* a Ga dangling bond (backed by three N) with added SH near the interface of SiO2 on the polar faces of GaN, 0.7 Å into the GaN from interface 1, the Ga face, (0001), of GaN against SiO2: DFT (r2SCAN) (remark: one site in one model; the site was built around H, so may be tight; a lower structure may be missing; the passivant also bonds to other atoms; a nearby site is lower; a lower state of another sort isn't counted; its depth differs with its charge; not checked against measurements) binding energy (positive if bound) relative to a free SH radical (Fermi level at the VBM of GaN) 1.75 eV
* a C dangling bond (backed by three Si, a C adatom over a second-layer C) with added SH near the interface of SiO2 on the polar faces of 4H-SiC, 0.4 Å into the amorphous SiO2 from interface 1, the Si face, (0001), of 4H-SiC against SiO2: hybrid DFT (HSE06) (remark: one site in one model; the site was built around H, so may be tight; a lower structure may be missing; the passivant also bonds to other atoms; the defect moves or rebonds away from this site; not checked against measurements) binding energy (positive if bound) relative to a free SH radical (charge +1 before and after) 1.86 eV, binding energy (positive if bound) relative to a free SH radical (Fermi level at the VBM of 4H-SiC) 2.67 eV, binding energy (positive if bound) relative to a free SH radical (Fermi level at mid-gap of 4H-SiC) 1.86 eV
* C dangling bond (backed by three Si) with added SH near the interface of Al2O3 on 4H-SiC(0001), 4H-SiC(000-1) C-face/Al2O3, interface no. 2, 1.1 Å on the semiconductor side: hybrid DFT (HSE06) (remark: one site in one model; the site was built around H, so may be tight; a lower structure may be missing; the passivant doesn't stay bonded at the defect; the defect moves or rebonds away from this site; its depth differs with its charge; not checked against measurements) binding energy (positive if bound) relative to a free SH radical (charge -1 before and after) -1.20 eV, binding energy (positive if bound) relative to a free SH radical (Fermi level at the CBM of 4H-SiC) -0.99 eV
* Ge_2O≡Ge• dangling bond with added SH, near the Al2O3/Ge(001) interface, 0.8 Å beneath the top (001) surface of Ge in contact with Al2O3, interface 1: HISS (remark: one site in one model; the site was built around H, so may be tight; a lower structure may be missing; not checked against measurements) binding energy (positive if bound) relative to a free SH radical (charge 0 before and after) 2.48 eV, binding energy (positive if bound) relative to a free SH radical (Fermi level at the VBM of Ge) 2.48 eV, binding energy (positive if bound) relative to a free SH radical (Fermi level at mid-gap of Ge) 2.32 eV, binding energy (positive if bound) relative to a free SH radical (Fermi level at the CBM of Ge) 1.85 eV